1. free pair of neutral hafnium and thallium atoms, lowest-energy state found, zero impact parameter, as a function of c.m. collision energy: scalar-relativistic PBE0 (remark: not checked against measurements; lacks spin-orbit coupling, which matters here) minimum approach distance at an energy of 1 eV 2.227 angstrom, minimum approach distance at an energy of 3 eV 2.082 angstrom, minimum approach distance at an energy of 10 eV 1.842 angstrom, minimum approach distance at an energy of 30 eV 1.576 angstrom, minimum approach distance at an energy of 100 eV 1.272 angstrom
2. an isolated pair of neutral Co and Sb atoms, lowest electronic state found, head-on collision, by centre-of-mass energy: scalar-relativistic CCSD(T) (remark: not checked against measurements; a point of its curve is missing) minimum approach distance at an energy of 1 eV 1.915 angstrom
3. free pair of neutral vanadium and cobalt atoms, lowest-energy state found, zero impact parameter, as a function of c.m. collision energy: scalar-relativistic CCSD(T) (remark: not checked against measurements; a point of its curve is missing; less sure, as one determinant describes the pair poorly) minimum approach distance at an energy of 10 eV 1.265 angstrom
4. free pair of neutral titanium and bismuth atoms, lowest-energy state found, zero impact parameter, as a function of c.m. collision energy: scalar-relativistic CCSD(T) (remark: not checked against measurements) minimum approach distance at an energy of 300 eV 0.904 angstrom, minimum approach distance at an energy of 1000 eV 0.655 angstrom, minimum approach distance at an energy of 3000 eV 0.4663 angstrom